Calculated properties

At the LDA (VWN) level, Pt10In2CS [Pmmm] shows a mean density of states in a window of roughly ±0.4 eV centred on E_F of 0.396 states/eV per atom.
According to WC, monoclinic BaNi2GeAs [C2/m, monoclinic] (C2/m-ordered, unlike-pair fraction 44%) has a mean density of states in a window of roughly ±0.4 eV centred on E_F of 0.624 states/eV per atom.
According to LDA (VWN), 1T-FeCl2 has a mean density of states in a window of roughly ±0.4 eV centred on E_F of 0.900 states/eV per atom and a max. atomic spin moment m_s of 3.486 μ_B. Experimentally, FeCl2 (hexagonal, R-3m) has an ordered moment of 4.4 μB (for Fe, neutron diffraction).
According to LAK, monoclinic TaNbC2 [C2/m, monoclinic] has a mean density of states in a window of roughly ±0.4 eV centred on E_F of 0.326 states/eV per atom.
At the PBEsol level, VMo2N3 [P63/mmc] shows a mean density of states in a window of roughly ±0.4 eV centred on E_F of 0.465 states/eV per atom and a total energy with respect to the P-6m2-ordered phase of -13.73 meV/atom.
At the GFN1-xTB (tight binding) level, hexagonal Ti3MoS8 [P-6m2, hexagonal] (uniaxial [11-20] strain of +1.6%) shows a mean density of states in a window of roughly ±0.4 eV centred on E_F of 0.553 states/eV per atom, a strain energy per atom of 1.641 meV/atom and a uniaxial tensile stress (negative in compression) of 1.695 GPa.
According to r²SCAN, FeNiO2 [Fd-3m] (remark: not the ground state) has a mean density of states in a window of roughly ±0.4 eV centred on E_F of 0.587 states/eV per atom, a degree of spin polarisation around E_F of -99.96 % and a max. atomic spin moment m_s of 3.700 μ_B.
At the LDA level, orthorhombic NbRu3O8 [Cmmm, orthorhombic] (uniaxial [100] strain of -4.5%, laterally clamped) shows a mean density of states in a window of roughly ±0.4 eV centred on E_F of 0.506 states/eV per atom.
At the r²SCAN level, monoclinic SbB5P6 [Cm, monoclinic] shows a mean density of states in a window of roughly ±0.4 eV centred on E_F of 0.136 states/eV per atom.
According to WC, orthorhombic PtSi has a mean density of states in a window of roughly ±0.4 eV centred on E_F of 0.247 states/eV per atom.
According to LDA, tetragonal Ca2CdSnH8 [P4mm, tetragonal] has a mean density of states in a window of roughly ±0.4 eV centred on E_F of 0.076 states/eV per atom.
According to r²SCAN, trigonal WSi3C4 [P3m1, trigonal] (remark: doubtful: the average over energy may be far from the value at the Fermi level itself, and can even change the other way) has a mean density of states in a window of roughly ±0.4 eV centred on E_F of 0.178 states/eV per atom.
At the PBE level, hexagonal HfTaAlC [P63mc, hexagonal] shows a mean density of states in a window of roughly ±0.4 eV centred on E_F of 0.303 states/eV per atom.
At the RPBE level, TaNbN2 [C2] shows a mean density of states in a window of roughly ±0.4 eV centred on E_F of 0.130 states/eV per atom.
At the PBEsol level, monoclinic PbSi2Ge3 [Cm, monoclinic] (biaxially strained by +1.5% in the (100) plane) shows a mean density of states in a window of roughly ±0.4 eV centred on E_F of 0.133 states/eV per atom, a strain energy per atom of 3.411 meV/atom and a ⟨σ_∥⟩ (tension positive) of 1.478 GPa.
At the PBEsol level, trigonal ZrTiTaN3 [P-3m1, trigonal] (P-3m1-ordered, unlike-pair fraction 0%) shows a mean density of states in a window of roughly ±0.4 eV centred on E_F of 0.395 states/eV per atom and a total energy with respect to the P3m1-ordered phase of 16.99 meV/atom.